First-principles data

Compound, Space group, Case, Functional, Remark, Result
Al on Ga's site near the interface of amorphous Al2O3 on amorphous InGaZnO4, -, 6.3 Å into the amorphous InGaZnO4 from interface 1, HISS, one site in one model; shallow levels aren't counted, equilibrium charge state over the entire bandgap of amorphous InGaZnO₄ 0.00 e
the reaction AlCpCl2* → AlCpCl* + Cl* on Al-terminated θ-CuAl2(001), -, -, RPBE//rev-vdW-DF2, this method puts whole depositions too far uphill, "energy change of the surface reaction, each species adsorbed on its own -0.01 eV"
PdY, Cmcm, -, HSE06 hybrid DFT, not checked against measurements, spin-summed Fermi surface area 24.2 Å⁻²; average Fermi velocity 6.64 ×10⁵ m/s; density of states at the Fermi level 0.548 states/(eV atom)
amorphous InGaZnO₄, -, "O atom (neighbours Ga at 2.00 Å (which has 6 O), In at 2.17 Å (4 O), In at 2.21 Å (5 O), Ga at 2.23 Å (4 O); 2.57 Å from the defect) at an O vacancy holding one H (charge +1; as H on metal; the missing O was bonded to 2 In and 1 Ga; nearest metals Ga at 1.9 Å, In at 2.1 Å, In at 2.7 Å, In at 3.5 Å and In at 3.6 Å)", LAK ΔSCF on r2SCAN geometries, "not checked against measurements; a learned potential made the glass; without the cell's charged background, about 0.2 eV higher per unit of positive charge", O 1s BE shift vs. mean O BE of the defect-free film -0.49 eV
CH₃NH₂* → CH₃* + NH₂* on Al-terminated RuAl(100), -, -, harmonic transition-state theory on rev-vdW-DF2, this method missed its lab check on barriers; the program warned about an electronic state, "200 °C forward rate constant, log10(k/s⁻¹) -4.2; 300 °C forward rate constant, log10(k/s⁻¹) -1.1; 400 °C forward rate constant, log10(k/s⁻¹) 1.1"
the gas-phase reaction Rh(hfac)(C2H4)2 + H2 → RhH(C2H4)2 + Hhfac, -, hfac: hexafluoroacetylacetonato, transition-state theory on ωB97M-V//PBE0-D3(BJ), not checked against measurements; the saddle lies below the separated products; oxidative addition wasn't searched, "lg(k′/s⁻¹) at 200 °C and 100 Pa coreactant partial pressure, pseudo-first-order -8.0; lg(k′/s⁻¹) at 300 °C and 100 Pa coreactant partial pressure, pseudo-first-order -5.8; lg(k′/s⁻¹) at 400 °C and 100 Pa coreactant partial pressure, pseudo-first-order -4.2"
the gas-phase reaction Hf(N(CH3)2)3Cp + SiH3OH → Hf(N(CH3)2)2(OSiH3)Cp + HN(CH3)2, -, "second reactant: a molecular model of a lone silanol, in its smallest model; surface modeled: silica", transition-state theory with Eckart tunneling on ωB97M-V//ωB97X-D3(BJ), "not checked against measurements; overstated, as the saddle lies below the reactants", log10(k∞/k_coll) at 100 °C -3.2; log10(k∞/k_coll) at 200 °C -3.9; log10(k∞/k_coll) at 300 °C -4.4; log10(k∞/k_coll) at 400 °C -4.8
the reactant complex of the gas-phase reaction Ru(C2H5)Cp(CO)2 + Si(OH)4 → Ru(OSi(OH)3)(C2H5)(CO)2 + CpH, -, "singlet; second reactant: a molecular model of a silanol, in a model with no Si-H; surface modeled: silica", ωB97X-D3(BJ), -, d(H–C) for the bond formed by the reaction 2.84 Å; H-C MBO (bond formed on reaction) 0.02